First-principles data

1. Si_S point defect in suspended monolayer 2H-WS$_{2}$: rev-vdW-DF2 (remark: not checked against measurements) formation energy when neutral (from diamond-structure Si and α-S) 3.98 eV
2. freestanding 1T-HfS$_{2}$ monolayer with one Cl adatom: rev-vdW-DF2 (remark: not checked against measurements) formation energy when neutral (from Cl2 gas) 0.48 eV
3. W on Mo's site beside O on S's site in free-standing monolayer 2H-MoS2: rev-vdW-DF2 (remark: a lower bound, as the guest's own compounds aren't counted; not checked against measurements) formation energy when neutral (Mo-rich, with W from bcc W and O from O2 gas) -2.59 eV, formation energy when neutral (S-rich, with W from bcc W and O from O2 gas) -3.93 eV
4. O_Te–V_Te complex with both defects in the same Te plane of free-standing monolayer 2H-MoTe$_{2}$: DFT-HSE06 (remark: a lower bound, as the guest's own compounds aren't counted; not checked against measurements) formation energy when neutral (Mo-rich, with O from O2 gas) 0.18 eV, formation energy when neutral (Te-rich, with O from O2 gas) 1.18 eV
5. Nb on Hf's site in free-standing monolayer 1T-HfSe2: rev-vdW-DF2 (remark: not checked against measurements) formation energy when neutral (from bcc Nb and hcp Hf) 2.11 eV
6. F adatom defect in free-standing monolayer GaSe: rev-vdW-DF2 (remark: the same atoms are lower as another defect; not checked against measurements) formation energy when neutral (from F2 gas) -1.44 eV
7. Te substitutional at the Se site of freestanding single-layer 1T-SnSe$_{2}$: rev-vdW-DF2 (remark: not checked against measurements) formation energy when neutral (from solid Te and solid Se) 0.48 eV
8. single Ti atom adsorbed on a suspended h-BN monolayer: r²SCAN+rVV10 (remark: not checked against measurements) formation energy when neutral (from hcp Ti) 4.03 eV
9. interstitial Se atom inside a free-standing 2H-WSe$_{2}$ monolayer at +4% biaxial strain: r²SCAN+rVV10 (remark: the same atoms are lower as another defect; not checked against measurements) formation energy when neutral (from solid Se) 3.96 eV, formation energy when neutral (W-rich) 4.71 eV, formation energy when neutral (Se-rich) 3.96 eV
10. an adatom of N on the S face on free-standing monolayer MoSSe (Janus 2H): DFT-HSE06 (remark: the same atoms are lower as another defect; not checked against measurements) formation energy when neutral (from N2 gas) 4.01 eV
11. Cl adatom defect in free-standing monolayer InSe: r²SCAN+rVV10 (remark: not checked against measurements) formation energy when neutral (from Cl2 gas) -0.10 eV
12. Rh_Pd substitutional impurity in unsupported 2D penta-PdSe$_{2}$: rev-vdW-DF2 (remark: not checked against measurements) formation energy when neutral (from fcc Rh and fcc Pd) 0.87 eV